Calculated properties

With PBEsol, we obtain for Ge₂NbTi₂ (P4/mbm, No. 127) (compare: mixture) a volume in PBEsol of 15.79 Å³ per atom and a formation energy in PBEsol of -0.693 eV per atom.
With PBEsol, we obtain for SiZr₃ (P4₂/n, No. 86) (compare: mixture) a volume in PBEsol of 19.97 Å³ per atom and a formation energy in PBEsol of -0.614 eV per atom. As measured, it has a formation enthalpy of -52 kcal/mol (single crystal, 298.15 K).